Calculated properties

| formula | symmetry | system | theory | remark | ionization potential (IP) [eV] |
|---|---|---|---|---|---|
| w-boron nitride (10-10) surface | P63mc, #186 | 4.4-Å-thick slab | PBE | - | 5.75 |
| WMoO6 | Pmn21, #31 | two-dimensional (2D) nanosheet, 1 layer thick | PBE | doubtful | 8.13 |